Relaxed structures from a DFT study of Be on Al's site next to Be on Al's site in AlAs (F-43m)

They can include metastable forms and reference structures, such as a clean host or a free molecule. Learned potentials proposed many of the starting structures, and made any amorphous part.

A periodic cell (Al126As128Be2), relaxed in DD-r2SCAN (12.1% exact exchange):
256
Lattice="-11.3351 11.3351 11.3351 11.3351 -11.3351 11.3351 11.3351 11.3351 -11.3351" pbc="T T T"
Al 8.541 11.371 -8.536
As 9.912 9.912 -7.103
As 7.106 12.76 -7.099
Al 5.659 5.666 -5.661
Al 8.501 8.497 -5.674
Al 14.151 8.506 -5.685
Al 5.686 11.34 -5.683
Al 11.326 11.327 -5.682
As 9.92 7.085 -4.253
As 7.091 9.919 -4.257
As 4.262 12.747 -4.262
As 4.253 18.408 -4.254
As 12.753 4.248 -4.248
As 7.083 4.252 -4.244
Al 2.884 16.916 -2.871
Al 5.661 2.844 -2.826
Al 11.335 2.834 -2.825
Al 17.027 2.827 -2.81
Al 8.502 5.67 -2.832
Al 14.172 5.669 -2.838
Al 5.671 8.504 -2.837
Al 11.34 8.5 -2.836
Al 2.842 11.332 -2.843
Al 8.517 11.33 -2.84
Al 5.694 14.145 -2.841
As 1.378 1.444 -1.375
As 7.074 1.42 -1.408
As 12.756 1.423 -1.409
As 4.257 4.282 -1.42
As 9.915 4.253 -1.412
As 15.592 4.256 -1.418
As 1.417 7.103 -1.419
As 7.093 7.095 -1.416
As 12.754 7.083 -1.417
As 4.258 9.922 -1.419
As 9.932 9.921 -1.416
As 7.105 12.738 -1.416
As 4.282 15.542 -1.414
As 1.485 18.275 -1.429
Al 2.833 19.764 -0.06
Al 11.336 0.01 0.009
Al 8.494 2.84 0.008
Al 14.181 2.837 0.005
Al 2.809 2.88 -0.032
Al 5.672 5.686 0.005
Al 11.336 5.668 0.004
Al 2.84 8.51 0.003
Al 8.512 8.507 0.004
Al 5.681 11.328 0.002
Al 2.847 14.141 0.001
Al 0.012 16.936 0.013
Al 5.67 16.992 -0.005
As 1.148 21.116 1.149
As 7.075 -1.411 1.415
As 18.445 -1.399 1.418
As -1.376 1.444 1.379
As 4.21 1.425 1.373
As 9.917 1.432 1.427
As 15.617 1.412 1.397
As 1.419 4.287 1.42
As 7.074 4.257 1.428
As 12.756 4.254 1.422
As -1.42 7.103 1.418
As 4.264 7.104 1.429
As 9.917 7.082 1.424
As 1.419 9.923 1.42
As 7.098 9.92 1.425
As 12.746 9.919 1.422
As 4.264 12.738 1.425
As 1.431 15.543 1.432
As 4.241 18.408 1.415
As -1.43 18.275 1.485
Al 2.704 0.04 2.705
Al 11.336 -2.83 2.83
Al 17.021 -2.827 2.827
Al 8.495 0.008 2.83
Al 14.188 0.001 2.813
Al 5.64 2.832 2.827
Al 17.016 2.839 2.822
Al -0.033 2.88 2.809
Al 11.336 2.852 2.848
Al 2.837 5.692 2.838
Al 14.168 5.673 2.843
Al 0.002 8.51 2.841
Al 11.332 8.503 2.842
Al -2.844 11.333 2.843
Al 2.845 11.328 2.845
Al 8.507 11.344 2.843
Al 0 14.141 2.848
Al 5.676 14.163 2.841
Al 2.834 16.983 2.835
Al -0.061 19.764 2.833
Al 8.496 5.678 2.855
Al 5.687 8.51 2.855
Al -2.872 16.916 2.885
As 4.145 -1.404 4.146
As 7.067 -4.241 4.242
As 12.756 -4.244 4.246
As 9.913 -1.413 4.241
As 15.599 -1.412 4.241
As 1.373 1.425 4.211
As 7.067 1.425 4.24
As 12.759 1.408 4.232
As 15.592 4.248 4.244
As 1.414 18.408 4.242
As -1.421 4.282 4.257
As 4.251 4.265 4.252
As 9.921 4.276 4.279
As 1.428 7.104 4.265
As 7.11 7.111 4.292
As 12.75 7.091 4.265
As -1.42 9.922 4.259
As 4.269 9.924 4.27
As 9.923 9.924 4.257
As -4.263 12.747 4.263
As 1.424 12.738 4.265
As 7.095 12.758 4.265
As -1.415 15.542 4.282
As 4.254 15.579 4.255
As -4.255 18.408 4.254
Al 5.607 0.006 5.608
Al 2.826 2.832 5.641
Al 14.175 2.82 5.648
Al 5.667 -5.668 5.668
Al 11.334 -5.658 5.667
Al 8.489 -2.826 5.655
Al 14.175 -2.826 5.658
Al 11.337 0 5.655
Al -2.827 2.844 5.662
Al 8.493 2.843 5.67
Al -5.661 5.666 5.66
Al 0.004 5.686 5.673
Al 5.677 5.681 5.678
Al 11.333 5.706 5.712
Al -2.838 8.504 5.672
Al 2.854 8.51 5.688
Al 8.516 8.558 5.723
Al -5.684 11.34 5.687
Al 0.001 11.328 5.682
Al 5.694 11.331 5.695
Al 11.29 11.345 5.711
Al -2.841 14.145 5.694
Al 2.84 14.163 5.677
Al -0.006 16.992 5.671
As 7.039 -1.408 7.04
As 7.085 -7.08 7.086
As 12.733 -7.082 7.09
As 4.241 -4.241 7.068
As 9.91 -4.235 7.075
As 15.582 -4.244 7.083
As 1.414 -1.411 7.076
As 12.754 -1.412 7.075
As -1.409 1.42 7.075
As 4.239 1.425 7.068
As 9.909 1.41 7.071
As 12.749 4.222 7.064
As -4.245 4.252 7.084
As 1.427 4.257 7.075
As 7.098 4.272 7.098
As -1.417 7.095 7.094
As 4.291 7.111 7.11
As -4.258 9.919 7.092
As 1.424 9.92 7.099
As -1.417 12.738 7.106
As -7.1 12.76 7.107
As 4.264 12.758 7.096
As 9.949 7.161 7.172
As 7.166 10.007 7.167
As 9.861 12.706 7.166
Be 8.198 11.678 8.199
Al 11.308 -8.501 8.512
Al 8.496 -5.652 8.496
Al 14.157 -5.658 8.496
Al 5.655 -2.826 8.49
Al 11.331 -2.824 8.494
Al 2.829 0.008 8.496
Al 8.474 -0.003 8.475
Al 0.007 2.84 8.495
Al 5.669 2.843 8.494
Al 11.333 2.815 8.493
Al -2.833 5.67 8.503
Al 2.854 5.678 8.497
Al 8.523 5.691 8.524
Al -5.675 8.497 8.502
Al 0.003 8.507 8.513
Al 5.722 8.558 8.517
Al -2.841 11.33 8.518
Al 2.842 11.344 8.508
Al -8.536 11.371 8.542
Al 11.471 8.496 8.617
As 9.915 -7.053 9.915
As 7.074 -4.235 9.911
As 4.24 -1.413 9.914
As 9.901 -1.41 9.902
As 1.426 1.432 9.918
As 7.07 1.41 9.91
As 12.754 1.406 9.913
As 9.915 4.226 9.916
As -1.413 4.253 9.916
As 4.278 4.276 9.922
As -4.254 7.085 9.921
As 1.423 7.082 9.918
As 7.171 7.161 9.95
As -7.104 9.912 9.913
As -1.417 9.921 9.933
As 4.256 9.925 9.924
As 7.165 12.706 9.862
As 10.551 9.828 10.551
Be 11.275 -10.923 11.276
Al 8.511 -8.501 11.309
Al 5.666 -5.658 11.335
Al 11.332 -5.645 11.333
Al 2.829 -2.83 11.337
Al 8.493 -2.824 11.332
Al 0.008 0.01 11.337
Al 5.654 0 11.338
Al 11.328 -0.006 11.329
Al -2.826 2.834 11.336
Al 8.492 2.815 11.334
Al 2.848 2.852 11.336
Al 0.003 5.668 11.337
Al 5.711 5.706 11.334
Al -2.837 8.5 11.341
Al 2.841 8.503 11.333
Al -5.683 11.327 11.327
Al 5.71 11.345 11.291
Al 8.616 8.496 11.472
As 7.09 -7.082 12.734
As 7.063 4.222 12.75
As 1.421 9.919 12.747
As 4.245 -4.244 12.757
As 7.074 -1.412 12.755
As -1.41 1.423 12.757
As 4.231 1.408 12.76
As 9.912 1.406 12.755
As -4.249 4.248 12.754
As 1.421 4.254 12.757
As -1.418 7.083 12.755
As 4.264 7.091 12.751
Al 8.495 -5.658 14.158
Al 5.657 -2.826 14.176
Al 2.812 0.001 14.189
Al 0.004 2.837 14.182
Al 5.647 2.82 14.176
Al -2.839 5.669 14.173
Al 2.842 5.673 14.168
Al -5.686 8.506 14.152
As 7.082 -4.244 15.583
As 4.24 -1.412 15.6
As 1.396 1.412 15.618
As 4.243 4.248 15.593
As -1.419 4.256 15.593
Al 2.826 -2.827 17.022
Al -2.811 2.827 17.028
Al 2.821 2.839 17.017
As 1.417 -1.399 18.446

A periodic cell (Al126As128Be2, charge -1, net moment 1 μB), relaxed in DD-r2SCAN (12.1% exact exchange):
256
Lattice="-11.3351 11.3351 11.3351 11.3351 -11.3351 11.3351 11.3351 11.3351 -11.3351" pbc="T T T"
As 7.083 7.085 -7.085
As 9.916 9.921 -7.095
As 7.1 12.746 -7.102
Al 11.338 5.677 -5.679
Al 8.507 8.507 -5.677
Al 14.165 8.501 -5.679
Al 5.679 11.338 -5.68
As 9.919 7.085 -4.253
As 7.085 9.917 -4.253
As 4.256 12.751 -4.256
As 7.081 4.25 -4.249
Al 5.656 2.833 -2.832
Al 11.337 2.836 -2.835
Al 8.5 5.668 -2.835
Al 14.182 5.656 -2.833
Al 5.666 8.499 -2.836
Al 11.34 8.498 -2.836
Al 2.837 11.335 -2.836
Al 8.503 11.336 -2.837
Al 5.665 14.172 -2.835
As 7.08 1.418 -1.414
As 12.754 1.418 -1.417
As 4.237 4.242 -1.411
As 15.606 4.233 -1.42
As 9.917 4.251 -1.416
As 1.416 7.083 -1.415
As 7.081 7.081 -1.416
As 12.759 7.077 -1.418
As 4.251 9.918 -1.416
As 9.919 9.916 -1.417
As 1.419 12.751 -1.416
As 7.084 12.753 -1.417
As 4.245 15.591 -1.417
As 1.336 1.348 -1.337
Al 5.653 0 0
Al 11.336 0.001 0
Al 2.791 2.803 -0.026
Al 8.497 2.836 0.002
Al 14.178 2.831 0.001
Al 19.866 2.774 -0.009
Al 5.658 5.661 -0.001
Al 11.336 5.667 0.002
Al 17.014 5.653 0.003
Al 2.834 8.499 0.001
Al 8.499 8.5 0.001
Al 0.003 11.334 0.004
Al 5.669 11.334 0.003
Al 2.834 14.17 0.004
Al 5.655 17.012 0.005
Al 2.785 19.879 0.008
As -1.338 1.348 1.337
As 1.3 21.331 1.302
As 7.079 -1.417 1.417
As 12.753 -1.419 1.417
As 18.423 -1.411 1.417
As 4.235 1.419 1.41
As 9.917 1.418 1.418
As 15.604 1.411 1.403
As 1.415 4.246 1.417
As 12.755 4.249 1.416
As 18.438 4.226 1.399
As 7.081 4.254 1.423
As -1.416 7.083 1.417
As 4.252 7.086 1.422
As 9.918 7.084 1.419
As 1.425 9.92 1.426
As 7.086 9.919 1.421
As 12.751 9.916 1.419
As -1.417 12.751 1.42
As 4.255 12.752 1.424
As 1.414 15.59 1.416
As 7.078 15.588 1.421
As 4.228 18.437 1.408
Al 5.654 -2.834 2.832
Al 11.336 -2.837 2.837
Al 17.011 -2.826 2.827
Al 2.771 -0.011 2.772
Al 8.497 -0.001 2.833
Al 14.181 0.002 2.823
Al 19.878 0.025 2.786
Al -0.028 2.803 2.792
Al 5.654 2.83 2.828
Al 11.335 2.837 2.836
Al 17.013 2.832 2.826
Al 2.827 5.662 2.829
Al 8.497 5.676 2.844
Al 14.17 5.668 2.836
Al 0 8.499 2.835
Al 5.67 8.501 2.843
Al 11.331 8.504 2.842
Al -2.838 11.335 2.838
Al 8.504 11.333 2.844
Al 0.003 14.17 2.836
Al 5.676 14.162 2.849
Al 2.832 17.01 2.833
Al 0.007 19.879 2.786
Al 2.849 11.333 2.85
As 4.219 -1.408 4.22
As 15.587 -1.417 4.25
As 1.409 1.419 4.237
As 7.079 1.418 4.248
As 12.757 1.416 4.245
As -1.413 4.242 4.239
As 15.59 4.247 4.247
As -1.418 15.591 4.246
As 1.406 18.437 4.229
As 7.078 -4.252 4.252
As 12.749 -4.257 4.257
As 9.917 -1.417 4.25
As 4.25 4.254 4.251
As 9.918 4.255 4.255
As 1.42 7.086 4.253
As 7.091 7.1 4.269
As 12.753 7.085 4.253
As -1.418 9.918 4.253
As 4.275 9.923 4.276
As 9.919 9.919 4.259
As 7.095 12.746 4.271
As -4.257 12.751 4.257
As 1.422 12.752 4.256
As 4.251 15.586 4.253
Al 5.648 -0.002 5.649
Al 11.337 -5.682 5.681
Al 17.001 -5.667 5.667
Al 8.499 -2.837 5.668
Al 14.17 -2.835 5.667
Al -0.001 0 5.654
Al 11.337 0 5.664
Al -2.833 2.833 5.658
Al 2.826 2.83 5.656
Al 8.497 2.835 5.667
Al 14.171 2.835 5.665
Al -0.002 5.661 5.659
Al 5.667 5.674 5.668
Al 11.33 5.679 5.677
Al -2.837 8.499 5.667
Al 2.842 8.501 5.672
Al 8.491 8.538 5.705
Al -5.681 11.338 5.681
Al 0.001 11.334 5.671
Al 5.719 11.313 5.72
Al 11.301 11.346 5.709
Al 8.53 14.125 5.719
Al -2.836 14.172 5.667
Al 2.847 14.162 5.677
Al 5.675 16.991 5.677
As 4.25 -4.252 7.079
As 9.916 -4.252 7.086
As 15.58 -4.256 7.087
As 1.416 -1.417 7.08
As 7.073 -1.415 7.074
As 12.752 -1.417 7.084
As -1.415 1.418 7.081
As 4.246 1.418 7.08
As 9.917 1.416 7.083
As -4.25 4.25 7.082
As 1.421 4.254 7.083
As 7.085 4.254 7.086
As 12.751 4.25 7.083
As -7.086 7.085 7.084
As -1.417 7.081 7.082
As 4.268 7.1 7.093
As 9.919 7.099 7.094
As -4.254 9.917 7.087
As 1.419 9.919 7.087
As -7.103 12.746 7.102
As 4.27 12.746 7.096
As -1.418 12.753 7.085
As 1.42 15.588 7.079
As 7.093 15.571 7.095
As 7.191 9.986 7.193
As 9.863 12.663 7.188
Be 8.426 11.439 8.427
Al 8.509 -5.68 8.51
Al 14.159 -5.682 8.501
Al 5.667 -2.837 8.501
Al 11.335 -2.837 8.502
Al 2.831 -0.001 8.498
Al 8.496 -0.001 8.497
Al 0.001 2.836 8.498
Al 5.666 2.835 8.498
Al 11.334 2.835 8.502
Al -2.836 5.668 8.501
Al 2.843 5.676 8.498
Al 8.502 5.679 8.503
Al 14.157 5.678 8.502
Al -5.678 8.507 8.508
Al 0 8.5 8.501
Al 5.704 8.538 8.492
Al 11.297 8.558 8.522
Al -2.838 11.336 8.504
Al 2.843 11.333 8.505
Al 5.717 14.125 8.531
As 9.92 -7.093 9.921
As 7.085 -4.253 9.917
As 4.249 -1.417 9.918
As 9.917 -1.416 9.918
As 1.417 1.418 9.918
As 7.081 1.416 9.919
As -1.418 4.251 9.919
As 4.254 4.255 9.919
As 9.916 4.251 9.918
As -4.254 7.085 9.92
As 1.418 7.084 9.919
As 7.093 7.099 9.921
As 12.737 7.1 9.913
As -7.097 9.921 9.917
As -1.418 9.916 9.921
As 4.258 9.919 9.921
As 7.187 12.663 9.864
As 10.002 10.023 10.003
Be 11.306 -11.258 11.308
Al 11.333 -5.679 11.334
Al 2.836 -2.837 11.338
Al 8.501 -2.837 11.336
Al -0.001 0.001 11.337
Al 5.663 0 11.339
Al -2.836 2.836 11.338
Al 2.834 2.837 11.336
Al 8.501 2.835 11.335
Al 0 5.667 11.337
Al 5.676 5.679 11.332
Al 11.33 5.68 11.331
Al -2.837 8.498 11.341
Al 2.84 8.504 11.332
Al 8.521 8.558 11.298
Al 5.708 11.346 11.303
As 9.912 7.1 12.739
As 4.256 -4.257 12.751
As 7.083 -1.417 12.753
As -1.419 1.418 12.755
As 4.244 1.416 12.758
As 1.415 4.249 12.756
As 7.082 4.25 12.752
As -1.419 7.077 12.76
As 4.252 7.085 12.754
Al 8.5 -5.682 14.16
Al 5.665 -2.835 14.171
Al 2.822 0.002 14.182
Al 0 2.831 14.18
Al 5.664 2.835 14.172
Al -2.835 5.656 14.184
Al 2.835 5.668 14.171
Al 8.5 5.678 14.158
As 7.085 -4.256 15.581
As 4.248 -1.417 15.589
As 1.401 1.411 15.605
As -1.421 4.233 15.607
As 4.245 4.247 15.591
Al 5.666 -5.667 17.002
Al 2.825 -2.826 17.012
Al 2.824 2.832 17.015
As 1.415 -1.411 18.425
As 1.397 4.226 18.44
Al 2.785 0.025 19.879
Al -0.011 2.774 19.867

A periodic cell (Al126As128Be2, charge -2), relaxed in DD-r2SCAN (12.1% exact exchange):
256
Lattice="-11.3351 11.3351 11.3351 11.3351 -11.3351 11.3351 11.3351 11.3351 -11.3351" pbc="T T T"
As 12.753 7.086 -7.084
As 9.917 9.918 -7.084
Al 5.668 5.668 -5.664
Al 11.336 5.666 -5.663
Al 8.498 8.503 -5.663
Al 8.493 14.168 -5.667
As 4.25 7.087 -4.251
As 7.077 9.924 -4.252
As 7.077 15.587 -4.253
As 12.752 4.249 -4.245
As 18.414 4.249 -4.245
As 7.085 4.25 -4.246
As 9.916 7.083 -4.247
As 12.752 9.914 -4.245
As 9.916 12.751 -4.25
Al 5.677 2.827 -2.822
Al 11.333 2.835 -2.815
Al 16.99 2.837 -2.82
Al 2.839 5.667 -2.83
Al 8.51 5.658 -2.818
Al 14.167 5.668 -2.82
Al 5.67 8.5 -2.828
Al 11.34 8.489 -2.819
Al 8.5 11.331 -2.83
Al 5.646 14.166 -2.845
As 7.1 1.425 -1.399
As 12.75 1.421 -1.401
As 18.417 1.414 -1.416
As 9.92 4.249 -1.4
As 15.568 4.244 -1.398
As 4.258 4.252 -1.41
As 7.087 7.083 -1.412
As 12.744 7.068 -1.397
As 4.248 9.922 -1.42
As 9.917 9.913 -1.412
As 7.077 12.753 -1.422
As 4.233 15.593 -1.435
Al 16.989 0.01 0.01
Al 2.838 2.829 0.001
Al 19.829 2.835 0.002
Al 0.001 5.67 -0.002
Al 5.69 5.656 0.02
Al 16.982 5.67 0.012
Al 2.84 8.501 0.001
Al 8.516 8.483 0.019
Al 14.167 8.491 0.011
Al 5.67 11.33 0.002
Al 11.34 11.32 0.012
Al 2.832 14.168 -0.013
Al 8.498 14.164 -0.001
Al 5.655 17 -0.014
Al 2.826 19.827 -0.014
Al 11.305 0.056 0.056
Al 8.545 2.811 0.054
Al 14.117 2.867 0.056
Al 11.359 5.625 0.059
As 7.1 -1.399 1.425
As 12.75 -1.401 1.421
As 18.417 -1.416 1.414
As 4.258 1.419 1.419
As 15.571 1.42 1.421
As 21.253 1.411 1.412
As 18.412 4.249 1.42
As 1.418 4.251 1.416
As 7.113 4.256 1.436
As -1.419 7.085 1.417
As 4.257 7.083 1.419
As 9.921 7.071 1.431
As 15.554 7.062 1.439
As 1.417 9.922 1.412
As 7.087 9.913 1.418
As 12.744 9.899 1.433
As 9.916 12.748 1.418
As 4.249 12.752 1.414
As 1.417 15.587 1.412
As 7.079 15.587 1.412
As 10.007 1.517 1.518
As 12.664 4.168 1.514
Al 5.677 -2.822 2.827
Al 11.334 -2.815 2.835
Al 16.99 -2.82 2.837
Al 2.838 0 2.829
Al 19.829 0.002 2.835
Al 8.545 0.054 2.811
Al -0.001 2.831 2.832
Al 5.693 2.835 2.835
Al 16.976 2.841 2.841
Al 2.842 5.665 2.837
Al 0.001 8.504 2.832
Al 5.69 8.482 2.846
Al 2.839 11.331 2.835
Al 8.509 11.32 2.843
Al 0.001 14.17 2.83
Al 5.668 14.166 2.834
Al 2.835 17.004 2.829
Al -0.002 19.835 2.83
Al 14.117 0.055 2.868
Be 11.311 2.877 2.878
Al 8.594 5.597 2.905
Al 14.08 5.648 2.854
Al 11.358 8.443 2.877
As 12.752 -4.246 4.249
As 18.414 -4.246 4.25
As 9.92 -1.401 4.25
As 15.568 -1.399 4.244
As 18.412 1.419 4.25
As 12.664 1.514 4.168
As 7.113 7.066 4.245
As 4.258 9.912 4.25
As 7.086 -4.247 4.251
As 4.258 -1.41 4.252
As 1.418 1.416 4.251
As 7.113 1.435 4.257
As -1.419 4.251 4.251
As 4.259 4.251 4.251
As 10.097 4.25 4.251
As 15.562 4.251 4.251
As 12.664 6.987 4.333
As 1.418 7.085 4.251
As -1.419 9.918 4.251
As 9.92 9.902 4.252
As 7.085 12.748 4.251
As 1.418 12.751 4.251
As -1.419 15.586 4.251
As 4.251 15.586 4.251
Al 11.359 0.058 5.625
Al 8.594 2.904 5.597
Al 14.08 2.854 5.648
Be 11.311 5.624 5.624
Al 14.117 8.446 5.634
Al 5.668 -5.665 5.668
Al 11.336 -5.664 5.667
Al 2.839 -2.83 5.667
Al 8.51 -2.819 5.659
Al 14.167 -2.821 5.669
Al 0.001 -0.003 5.67
Al 5.69 0.019 5.656
Al 16.982 0.011 5.671
Al 2.842 2.836 5.665
Al -0.001 5.67 5.67
Al 5.693 5.666 5.667
Al 16.976 5.66 5.661
Al 8.545 8.447 5.691
Al -2.841 8.499 5.667
Al 2.838 8.501 5.672
Al -0.002 11.336 5.672
Al 5.677 11.324 5.675
Al 11.333 11.316 5.667
Al -2.836 14.165 5.671
Al 2.835 14.168 5.673
Al 8.5 14.166 5.672
As 12.664 4.333 6.988
As 10.007 6.984 6.984
As 12.753 -7.084 7.086
As 4.25 -4.251 7.088
As 9.916 -4.247 7.084
As 7.087 -1.412 7.084
As 12.744 -1.398 7.069
As 4.257 1.418 7.083
As 9.921 1.43 7.071
As 15.554 1.439 7.063
As 7.113 4.245 7.066
As 1.418 4.25 7.086
As -1.417 7.09 7.09
As 4.258 7.082 7.083
As 15.571 7.081 7.081
As -4.253 9.917 7.088
As 1.418 9.92 7.088
As 7.1 9.9 7.077
As 12.75 9.902 7.081
As -7.082 12.749 7.09
As 4.253 12.747 7.088
As 9.918 12.747 7.084
As -1.417 12.752 7.09
Al 11.359 2.877 8.443
Al 14.117 5.634 8.446
Al 8.545 5.691 8.447
Al 11.305 8.446 8.446
Al 8.498 -5.663 8.503
Al 5.671 -2.829 8.5
Al 11.34 -2.819 8.49
Al 2.84 0 8.501
Al 8.516 0.018 8.483
Al 14.167 0.01 8.491
Al 0.001 2.831 8.504
Al 5.69 2.845 8.482
Al -2.841 5.667 8.5
Al 2.838 5.672 8.501
Al -5.681 8.491 8.492
Al -0.005 8.515 8.515
Al 5.675 8.503 8.503
Al -2.837 11.335 8.512
Al 2.826 11.344 8.516
Al 8.498 11.325 8.502
As 9.917 -7.085 9.919
As 7.077 -4.252 9.924
As 12.752 -4.246 9.914
As 4.248 -1.421 9.922
As 9.917 -1.412 9.914
As 1.417 1.411 9.923
As 7.087 1.418 9.914
As 12.744 1.433 9.899
As 4.258 4.249 9.912
As -1.419 4.251 9.918
As 9.92 4.252 9.902
As -4.253 7.087 9.918
As 1.418 7.088 9.92
As 7.1 7.077 9.9
As 12.75 7.081 9.903
As -7.084 9.918 9.918
As -1.41 9.938 9.938
As 4.251 9.919 9.919
As 9.925 9.898 9.899
As -9.917 12.748 9.917
Al 8.5 -2.83 11.332
Al 5.67 0.002 11.33
Al 11.34 0.012 11.321
Al 2.839 2.834 11.331
Al 8.51 2.843 11.32
Al -0.002 5.671 11.336
Al 5.677 5.674 11.324
Al 11.333 5.666 11.316
Al -2.836 8.512 11.335
Al 2.826 8.516 11.344
Al 8.498 8.501 11.325
Al -5.66 11.334 11.334
Al 11.33 11.322 11.322
As 9.916 1.418 12.748
As 7.086 4.251 12.748
As -7.082 7.089 12.749
As 4.253 7.087 12.747
As 9.918 7.084 12.747
As -9.917 9.916 12.749
As 7.077 -1.423 12.754
As 4.25 1.414 12.753
As 1.418 4.25 12.751
As -1.417 7.089 12.753
Al 8.493 -5.667 14.169
Al 5.647 -2.845 14.166
Al 2.832 -0.014 14.168
Al 8.498 -0.002 14.165
Al 0.001 2.83 14.17
Al 5.668 2.833 14.166
Al -2.835 5.67 14.165
Al 2.835 5.672 14.168
Al 8.499 5.671 14.166
As 7.077 -4.253 15.587
As 4.233 -1.435 15.593
As 1.417 1.412 15.588
As 7.079 1.412 15.587
As -1.419 4.25 15.586
As 4.251 4.25 15.586
Al 5.655 -0.014 17
Al 2.835 2.829 17.004
Al 2.826 -0.015 19.828
Al -0.002 2.83 19.836
